Calculated properties

Compound; System; Functional; Remark; Energy change on absorbing C from CH₄(g) and releasing 2 H₂(g) (negative if energetically favourable) [eV]; Energy relative to adsorbed C [eV]
interstitial C in the W(100) subsurface; 1.2 C atoms/nm², lowest-energy site 2.15–4.3 Å below the surface; BEEF-vdW on rescaled rev-vdW-DF2 geometries; the same calculation in rev-vdW-DF2 missed its lab check on pure metals; 2.80; 2.98